r2SCAN predicts that GaAl₂LuO₆ (R3) (on the lattice of ScAl2GaO6) has a calculated smallest direct gap of 5.275 eV.
HSE06 predicts that HfPbBa₂O₆ (Fm3̄m) has a calculated smallest direct gap of 3.921 eV.
optB88-vdW predicts that ordered Sn₀.₂₅Ge₀.₇₅Se (Pm) (remark: doubtful: the gap is so narrow that the bands may be crossed or inverted) has a calculated smallest direct gap of 0.111 eV.
WC predicts that Al₃PAs₂ (P3m1) has a calculated smallest direct gap of 2.081 eV.
HSE06@PBE gives HfZrN2F2 (P-4m2) (+3% uniaxial strain along [110], other dimensions held) a calculated smallest direct gap of 5.036 eV.
HSE03 gives TiSiO4 (C2) a calculated smallest direct gap of 5.211 eV.
PBEsol predicts that Al₃P₂As (Imm2) has a calculated smallest direct gap of 1.443 eV.
PBE+D3(BJ) gives zinc-blende AlAs (F-43m) (-1.2% uniaxial strain along [001]) a calculated smallest direct gap of 2.026 eV. In the lab, unstrained AlAs (F-43m) shows a smallest direct gap of 3.13 eV (Γ point).